Calculated properties

We ran DFT-HSE06 on a complex of the oxygen vacancy and a tungsten atom occupying a hafnium lattice site (V_O–W_Hf) in ordered Hf0.5Zr0.5O2 [Pc, monoclinic] (polar orthorhombic phase, Hf and Zr in alternate (001) planes, charge +3, spin 1/2, on the O site with 2 Hf and 2 Zr at a mean 2.19 Å, about C1 symmetry, nucleus: W with 6 O at 1.81 to 2.13 Å, part of the defect and with the most spin) and found that its site spin magnetisation (Voronoi-cell integration) is 0.735 electrons, its l = 0 projected spin population in the atom's PAW sphere is 0.048 electrons, its p-projected spin magnetization within the atom's PAW sphere is 0.003 electrons, its d-orbital spin population in the atom's PAW sphere is 0.716 electrons and its f-electron spin density integrated over the atomic PAW sphere is 0.001 electrons.
When a complex of a copper interstitial and a nitrogen atom occupying an oxygen lattice site (Cu_i–N_O) in baddeleyite-type hafnium dioxide (charge +1, spin 1/2, on the O site with 3 Hf at a mean 2.08 Å, about C1 symmetry, nucleus: Cu with 1 N at 1.90 Å, 3 O at 1.94 to 1.95 Å and 2 Hf at 2.52 to 2.54 Å, part of the defect and with the most spin) is calculated with r²SCAN on HSE06 geometries, the site spin magnetisation (Voronoi-cell integration) is 0.510 electrons.
We ran DD-PBE0 on HSE06 geometries on a complex of a nickel interstitial and a substitutional boron dopant (Ni_i–B_Si) in diamond cubic elemental silicon (charge 0, spin 1/2, about Cs symmetry, nucleus: Si with 4 Si at 2.36 to 2.38 Å, 2.93 Å from the atom with the most spin, mean of 2 alike) (remark: another electronic state than HSE06's) and found that its site spin magnetisation (Voronoi-cell integration) is 0.002 electrons.
When a complex of the aluminum vacancy and a boron atom occupying an aluminum lattice site (V_Al–B_Al) in wurtzite aluminium nitride (charge -1, spin 1, about C1 symmetry, nucleus: Al with 4 N at 1.87 to 1.95 Å, 1.95 Å from the atom with the most spin) is calculated with DFT-HSE06, the site spin magnetisation (Voronoi-cell integration) is 0.002 electrons, the l = 0 projected spin population in the atom's PAW sphere is -0.003 electrons, the p-projected spin magnetization within the atom's PAW sphere is -0.005 electrons and the d-orbital spin population in the atom's PAW sphere is 0.004 electrons.
When vanadium (V, which isn't a vacancy) on Si's site in 3C-SiC [F-43m] (3C polytype, charge -1, spin 1, about Td symmetry, nucleus: Si with 4 C at 1.85 to 1.90 Å, 3.09 Å from the atom with the most spin, mean of 12 alike) is calculated with r²SCAN on HSE06 geometries, the site spin magnetisation (Voronoi-cell integration) is 0.011 electrons.
We ran DFT-HSE06 on a complex of a hydrogen interstitial and the phosphorus vacancy (H_i–V_P) in zinc-blende gallium(III) phosphide (charge -1, spin 1/2, about Cs symmetry, nucleus: Ga with 4 P at 2.36 to 2.37 Å, 3.96 Å from the atom with the most spin, mean of 2 alike) and found that its site spin magnetisation (Voronoi-cell integration) is 0.020 electrons, its l = 0 projected spin population in the atom's PAW sphere is 0.006 electrons, its p-projected spin magnetization within the atom's PAW sphere is 0.009 electrons and its d-orbital spin population in the atom's PAW sphere is 0.004 electrons.
We ran r²SCAN on HSE06 geometries on a complex of a silicon atom occupying an arsenic lattice site and an oxygen atom occupying an arsenic lattice site (Si_As–O_As) in zinc-blende gallium(III) arsenide [F-43m, cubic] (charge -1, spin 1/2, about C1 symmetry, nucleus: Si with 4 Ga at 2.37 to 2.42 Å, part of the defect, 4.53 Å from the atom with the most spin) (remark: this charge is never the stable one) and found that its site spin magnetisation (Voronoi-cell integration) is 0.009 electrons.
When a chromium atom occupying a boron lattice site (Cr_B) in cubic boron nitride (charge -1, spin 2, about Cs symmetry, nucleus: Cr with 4 N at 1.84 to 1.87 Å, part of the defect and with the most spin) is calculated with r²SCAN on HSE06 geometries, the site spin magnetisation (Voronoi-cell integration) is 3.149 electrons.
We ran r²SCAN on HSE06 geometries on Mn on Zr's site in monoclinic ZrO2 [P21/c] (charge -2, spin 5/2, about C1 symmetry, nucleus: Zr with 7 O at 1.97 to 2.33 Å, 3.85 Å from the atom with the most spin) and found that its site spin magnetisation (Voronoi-cell integration) is 0.014 electrons.
We ran r²SCAN on HSE06 geometries on a complex of a copper interstitial and a nitrogen atom occupying an oxygen lattice site (Cu_i–N_O) in corundum (aluminium oxide) (charge +2, spin 1, about C1 symmetry, nucleus: O with 4 Al at 1.90 to 2.09 Å and 1 Cu at 1.94 Å, 1.94 Å from the atom with the most spin, mean of 2 alike) and found that its site spin magnetisation (Voronoi-cell integration) is 0.142 electrons.
We ran DD-PBE0 on HSE06 geometries on a complex of an iron atom occupying a gallium lattice site and a boron atom occupying a gallium lattice site (Fe_Ga–B_Ga) in alpha-gallium(III) nitride (charge 0, spin 5/2, about C1 symmetry, nucleus: Fe with 4 N at 1.95 to 2.02 Å, part of the defect and with the most spin) and found that its site spin magnetisation (Voronoi-cell integration) is 4.070 electrons.
When a complex of the zirconium vacancy and a fluorine atom occupying an oxygen lattice site (V_Zr–F_O) in zircon (ZrSiO4) (charge 0, spin 1/2, about C1 symmetry, nucleus: F with 1 Si at 1.62 Å and 1 Zr at 2.48 Å, part of the defect, 3.17 Å from the atom with the most spin) is calculated with PBEsol on HSE06 geometries (remark: this charge is never the stable one), the site spin magnetisation (Voronoi-cell integration) is 0.000 electrons.
When a silicon atom occupying an yttrium lattice site (Si_Y) in bixbyite yttrium(III) oxide (charge +2, spin 1/2, on the Y site with 6 O at a mean 2.28 Å, about C1 symmetry, nucleus: Y with 6 O at 2.21 to 2.48 Å, 2.23 Å from the atom with the most spin) is calculated with DD-PBE0 on HSE06 geometries, the site spin magnetisation (Voronoi-cell integration) is -0.013 electrons.
When a complex of a lanthanum atom occupying a hafnium lattice site and a lanthanum atom occupying a hafnium lattice site (La_Hf–La_Hf) in hafnium orthosilicate (HfSiO4) [I4_1/amd, tetragonal] (charge 0, spin 1, about C1 symmetry, nucleus: La with 8 O at 2.27 to 2.52 Å, part of the defect, 6.05 Å from the atom with the most spin) is calculated with DFT-HSE06 (remark: the defect's images may have set the spin's place), the site spin magnetisation (Voronoi-cell integration) is 0.014 electrons, the l = 0 projected spin population in the atom's PAW sphere is 0.002 electrons, the p-projected spin magnetization within the atom's PAW sphere is 0.022 electrons and the d-orbital spin population in the atom's PAW sphere is -0.010 electrons.
We ran DD-PBE0 on HSE06 geometries on a complex of a zinc atom occupying a gallium lattice site and an iron atom occupying a gallium lattice site (Zn_Ga–Fe_Ga) in beta-gallia [C2/m, monoclinic] (charge +1, spin 3/2, on the Ga site with 4 O at a mean 1.84 Å and the Ga site with 6 O at a mean 2.00 Å, about C1 symmetry, nucleus: Ga with 6 O at 1.91 to 2.16 Å, 3.09 Å from the atom with the most spin) (remark: the ground state is unsure) and found that its site spin magnetisation (Voronoi-cell integration) is 0.006 electrons.
When Co on Si's site in zinc-blende SiGe [F-43m] (an ordered alloy, charge -2, spin 3/2, about Td symmetry, nucleus: Co with 4 Ge at 2.36 Å, part of the defect and with the most spin) is calculated with r²SCAN on HSE06 geometries, the site spin magnetisation (Voronoi-cell integration) is 2.182 electrons.
We ran DD-PBE0 on HSE06 geometries on a complex of a hafnium atom occupying a lanthanum lattice site and a hafnium atom occupying a lanthanum lattice site (Hf_La–Hf_La) in A-lanthanum(III) oxide (charge -1, spin 1/2, about C1 symmetry, nucleus: La with 7 O at 2.37 to 3.10 Å, with the most spin) (remark: this charge is never the stable one; the cell is far too small for this state) and found that its site spin magnetisation (Voronoi-cell integration) is 0.136 electrons.
When an indium atom occupying a tin lattice site (In_Sn) in tetragonal rutile stannic oxide (charge 0, spin 1/2, about Cs symmetry, nucleus: Sn with 6 O at 2.04 to 2.07 Å, 4.74 Å from the atom with the most spin) is calculated with PBEsol on HSE06 geometries, the site spin magnetisation (Voronoi-cell integration) is -0.001 electrons.
We ran DD-PBE0 on HSE06 geometries on a complex of the indium vacancy and an oxygen atom occupying a phosphorus lattice site (V_In–O_P) in cubic indium(III) phosphide [F-43m, cubic] (charge -1, spin 1/2, about Cs symmetry, nucleus: P with 4 In at 2.56 to 2.58 Å, 4.06 Å from the atom with the most spin, mean of 2 alike) and found that its site spin magnetisation (Voronoi-cell integration) is 0.044 electrons.
We ran DD-PBE0 on HSE06 geometries on a complex of a hafnium atom occupying a silicon lattice site and a carbon atom occupying a silicon lattice site (Hf_Si–C_Si) in beta-trisilicon tetranitride [P6_3/m, hexagonal] (charge -3, spin 1/2, about C1 symmetry, nucleus: Si with 4 N at 1.69 to 1.75 Å, 4.06 Å from the atom with the most spin) and found that its site spin magnetisation (Voronoi-cell integration) is 0.007 electrons.
We ran DFT-HSE06 on a complex of a gallium atom occupying a silicon lattice site and an arsenic atom occupying a silicon lattice site (Ga_Si–As_Si) in α-quartz silicon dioxide (charge +1, spin 1/2, about C1 symmetry, nucleus: Si with 4 O at 1.60 to 1.63 Å, 3.85 Å from the atom with the most spin) (remark: HSE06, which gave the structure, may spread the hole too far) and found that its site spin magnetisation (Voronoi-cell integration) is 0.000 electrons and its d-orbital spin population in the atom's PAW sphere is 0.001 electrons.
When Ni on Si's site in Si2N2O [Cmc21] (charge -1, spin 3/2, about C1 symmetry, nucleus: Si with 1 O at 1.63 Å and 3 N at 1.69 to 1.73 Å, 3.05 Å from the atom with the most spin) is calculated with DD-PBE0 on HSE06 geometries, the site spin magnetisation (Voronoi-cell integration) is 0.009 electrons.